Computed values

As on Zn's site in wurtzite ZnO (P63mc) (charge +2, spin 1/2, about C3v symmetry, nucleus: Zn with 4 O at 1.96 to 1.99 Å, 5.63 Å from the atom with the most spin, mean of 3 alike) was studied in HSE06 (remark: this charge is never the stable one; the sign means little, as η is near 1), where its ⁶⁷Zn quadrupolar coupling constant C$_Q$ equals -4.29 MHz and its EFG asymmetry parameter η equals 1.